Calculated properties

1. Gd2W3O12 (Pbcn, orthorhombic): r²SCAN calculated E_gap 5.1 eV
2. K2Y3BO4N2 (R-3m, rhombohedral): r2SCAN0 calculated lowest direct bandgap 5.69 eV, D_calc 4.07 g/cc, E_compound − E_competing phases 39 meV atom⁻¹
3. LaPaO4 (Pbcm, orthorhombic): HSE06 calculated lowest direct bandgap 4.70 eV
4. Y2Zr5O13 (P1, triclinic): r²SCAN calculated E_gap 4.4 eV
5. CuHgAlTe3 (C222, orthorhombic): r2SCAN+rVV10 bulk modulus K 53 GPa
6. MoGeSi (Pnma): r²SCAN D_calc 7.32 g/cc, E_compound − E_competing phases -7 meV atom⁻¹, cohesive energy (E_coh) 5.04 eV per atom, electronic DOS g(EF) 0.10 per eV per atom
7. HgZnGa3As3Se2 (P1): DD-r2SCANH with spin-orbit coupling Eg^dir − Eg (DD-r2SCANH) 0.00 eV
8. (1 0 1)-oriented HfTi3C3N surface (Pm, monoclinic): r²SCAN (remark: on the HfTi3C2N2 side of (101), with the saddle 0.14 eV below the gas) dissociative adsorption barrier of gas-phase NH3 (r2SCAN) 0.00 eV